formula; system; functional; remark; result
2H-MoTe2 (P63/mmc) with 12.5% of the Mo atoms replaced by Nb (1.6×10²¹ cm⁻³); bulk layered host at its undoped r2SCAN+rVV10 lattice constants, regularly spaced neutral dopants, without spin-orbit effects; HSE06 on r2SCAN+rVV10 geometries; not checked against measurements; "energy of the conduction valley at K relative to the band edge (undoped host) 0.175 eV; change on doping in the energy of the conduction valley at K relative to the band edge 0.025 eV; depth of the valence valley at K below the valence band edge (undoped host) 0.054 eV; change on doping in the depth of the valence valley at K below the valence band edge -0.077 eV"
2H-MoS2 (space group P63/mmc) with As replacing 2.08% of the S atoms (7.7×10²⁰ cm⁻³); bulk layered host at its undoped r2SCAN+rVV10 lattice constants, regularly spaced neutral dopants, without spin-orbit effects; LAK on r2SCAN+rVV10 geometries; not checked against measurements; "energy of the conduction valley at K relative to the band edge (undoped host) 0.039 eV; change on doping in the energy of the conduction valley at K relative to the band edge 0.025 eV"
2H-MoS2 (P63/mmc) with 6.25% of the S atoms replaced by As (2.3×10²¹ cm⁻³); bulk layered host at its undoped r2SCAN+rVV10 lattice constants, regularly spaced neutral dopants, without spin-orbit effects; HSE06 on r2SCAN+rVV10 geometries; not checked against measurements; "energy of the conduction valley at K relative to the band edge (undoped host) 0.002 eV; change on doping in the energy of the conduction valley at K relative to the band edge 0.079 eV"
2H-MoTe2 (space group P63/mmc) with Re replacing 4.17% of the Mo atoms (5.4×10²⁰ cm⁻³); bulk layered crystal, periodic array of neutral dopants, at the undoped r2SCAN+rVV10 lattice, site symmetry mm2, no spin-orbit coupling; r2SCAN on r2SCAN+rVV10 geometries; "not checked against measurements; another form is close in energy, and other methods may prefer it"; "energy of the conduction valley at K relative to the band edge (undoped host) 0.139 eV; change on doping in the energy of the conduction valley at K relative to the band edge -0.029 eV; depth of the valence valley at K below the valence band edge (undoped host) 0.071 eV; change on doping in the depth of the valence valley at K below the valence band edge -0.012 eV"
2H-MoS2 (space group P63/mmc) with Nb replacing 4.17% of the Mo atoms (7.7×10²⁰ cm⁻³); bulk layered host at its undoped r2SCAN+rVV10 lattice constants, regularly spaced neutral dopants, without spin-orbit effects; LAK on r2SCAN+rVV10 geometries; not checked against measurements; "energy of the conduction valley at K relative to the band edge (undoped host) 0.039 eV; change on doping in the energy of the conduction valley at K relative to the band edge 0.026 eV"
2H-MoS2 (P63/mmc) with 12.5% of the Mo atoms replaced by V (2.3×10²¹ cm⁻³); bulk layered host at its undoped r2SCAN+rVV10 lattice constants, regularly spaced neutral dopants, without spin-orbit effects; r2SCAN on r2SCAN+rVV10 geometries; not checked against measurements; "energy of the conduction valley at K relative to the band edge (undoped host) 0.064 eV; change on doping in the energy of the conduction valley at K relative to the band edge -0.069 eV"
2H-MoTe2 (P63/mmc) with 6.25% of the Te atoms replaced by P (1.6×10²¹ cm⁻³); bulk layered host at its undoped r2SCAN+rVV10 lattice constants, regularly spaced neutral dopants, without spin-orbit effects; LAK on r2SCAN+rVV10 geometries; "not checked against measurements; its carriers are neither clearly free nor bound"; "energy of the conduction valley at K relative to the band edge (undoped host) 0.171 eV; change on doping in the energy of the conduction valley at K relative to the band edge -0.129 eV; depth of the valence valley at K below the valence band edge (undoped host) 0.025 eV"
2H-MoS2 (P63/mmc) with Nb on 2% of the Mo sites (3.7×10²⁰ cm⁻³); bulk layered crystal, periodic array of neutral dopants, at the undoped r2SCAN+rVV10 lattice, no spin-orbit coupling; r2SCAN on r2SCAN+rVV10 geometries; not checked against measurements; "energy of the conduction valley at K relative to the band edge (undoped host) 0.064 eV; change on doping in the energy of the conduction valley at K relative to the band edge 0.004 eV"
2H-MoS2 (P63/mmc) with P on 2.08% of the S sites (7.7×10²⁰ cm⁻³); bulk layered crystal, periodic array of neutral dopants, at the undoped r2SCAN+rVV10 lattice, no spin-orbit coupling; LAK on r2SCAN+rVV10 geometries; not checked against measurements; "energy of the conduction valley at K relative to the band edge (undoped host) 0.039 eV; change on doping in the energy of the conduction valley at K relative to the band edge 0.008 eV"
2H-MoS2 (space group P63/mmc) with V replacing 4.17% of the Mo atoms (7.7×10²⁰ cm⁻³); bulk layered host at its undoped r2SCAN+rVV10 lattice constants, regularly spaced neutral dopants, without spin-orbit effects; r2SCAN on r2SCAN+rVV10 geometries; not checked against measurements; "energy of the conduction valley at K relative to the band edge (undoped host) 0.064 eV; change on doping in the energy of the conduction valley at K relative to the band edge -0.022 eV"